HfSSe (space group P63mc) by PBE+D3(BJ) => ΔE$_{f}$ -1.33 eV atom⁻¹
LiBiTe2 (space group R3m) by GGA-PBE (remark: doubtful: it includes the strain energy of another functional's geometry) => ΔE$_{f}$ -0.38 eV atom⁻¹